Computed values

hexagonal Zn2Ni3O8 (P63mc, hexagonal), (10-10) facet, terminated by 2 O, with Zn2NiO beneath, from the bulk band edges; HSE06; electron affinity (EA): 6.56 eV
monoclinic CaLa2MoO6 (P21/c, monoclinic), (10-1) facet, O-terminated, with O and O beneath, from the bulk band edges; r2SCAN+U; electron affinity (EA): 2.23 eV
cubic NiSi64 (P-43m, cubic), (110) facet, NiSi16-terminated, with 16 Si beneath, from the bulk band edges; HSE06; electron affinity (EA): 4.15 eV
cubic ordered Cd0.75Zn0.25S (P-43m, cubic), (100) facet, terminated by a half-occupied layer of Cd, with 2 S beneath, from the bulk band edges; HSE06; electron affinity (EA): 3.79 eV
rhombohedral lithium hydrogen difluoride (R-3m, rhombohedral), (01-12) facet, F-terminated, with LiH beneath, from the bulk band edges; r²SCAN; electron affinity (EA): 0.20 eV
tetragonal PdSi3P4 (I-42m, tetragonal), (110) facet, PdSiP2-terminated, with Si2P2 beneath, from the bulk band edges; r²SCAN; electron affinity (EA): 5.08 eV
YAB (yttrium aluminum borate) (R32, rhombohedral), (11-23) facet, O-terminated, with 2 O beneath, from the bulk band edges; r²SCAN; electron affinity (EA): 1.51 eV
rhombohedral SrNb2O3(PO4)2 (R-3m, rhombohedral), (0001) facet, terminated by a half-occupied layer of Sr, with O beneath, from the bulk band edges; HSE06; electron affinity (EA): 3.05 eV